DFT results

hybrid DFT (HSE06) run on O vacancy near the interface of SiO₂ on the polar faces of Al₀.₂₅Ga₀.₇₅N, 5.9 Å into the amorphous SiO2 from interface 1, the metal face, (0001), of Al0.25Ga0.75N against SiO2, total charge 0, reaction: among the atoms of Si-Si + H2, a step that breaks H-H and forms Si-H and Si-H (remark: one path at one site in one model; may include a change elsewhere in the stack; the reactants have a lower arrangement; not checked against measurements) finished: reaction energy (final less initial state) = -3.03 eV
RPBE run on dangling bond on a silicon atom with two Si and one O nearest neighbors, in the vicinity of the HfSiO₄/Si(001) interface, 0.6 Å into the Si from interface 2, the lower (001) face of Si against HfSiO4, total charge 0, reaction: Si• + HCl → Si-Cl + H (remark: one path at one site in one model; the released atom ends up bonded, not free; an end point may not be fully relaxed; the path dips below its end; not checked against measurements) finished: reaction energy (final less initial state) = -0.27 eV